Calculated properties

P-doped Rh(111) (one substitutional P in the topmost layer) by BEEF-vdW on rescaled rev-vdW-DF2 geometries (remark: the same calculation in rev-vdW-DF2 missed its lab check on pure metals) -> substitutional incorporation energy (P source: gaseous PH3 minus 3/2 H2, Rh sink: crystalline Rh) -1.46 eV, impurity segregation energy, E(this site) − E(same site type 4.3 Å deep) -1.24 eV
N in place of one Ru atom 2.1 Å below the Ru(0001) surface, N relaxes off the site by RPBE on rescaled rev-vdW-DF2 geometries (remark: the same calculation in rev-vdW-DF2 missed its lab check on pure metals) -> substitutional incorporation energy (N source: gaseous NH3 minus 3/2 H2, Ru sink: crystalline Ru) 3.84 eV, impurity segregation energy, E(this site) − E(same site type 4.2 Å deep) -0.50 eV
Hf_Mo in MoSi2(112) (tetragonal, Si-terminated, site depth 5.0 Å) by RPBE on rescaled rev-vdW-DF2 geometries (remark: the same calculation in rev-vdW-DF2 missed its lab check on pure metals) -> E_f(Hf_Mo) with respect to solid Hf and Mo 1.20 eV
I in place of one Si atom 5.1 Å below the Si-terminated C49-TiSi2(021) surface, axes a < c < b by r²SCAN+rVV10 on rescaled rev-vdW-DF2 geometries (remark: the same calculation in rev-vdW-DF2 missed its lab check on pure metals; the real surface would probably be partly covered by its own adatoms) -> I-for-Si substitutional energy with μ(I) = E(HI, gas) − ½E(H2, gas) and μ(Si) = E(solid Si) per atom 3.37 eV